Computed values

Y- and H-doped o-HfO2 (Pca2₁), Y on 6.25% of cation sites and H on 3.12% of anion sites, stress-free, one quasi-random Hf30Y2O62H2 cell; r2SCAN+rVV10; effective coordination number around H: 3.0; d_mean(H), bond length: 2.136 Å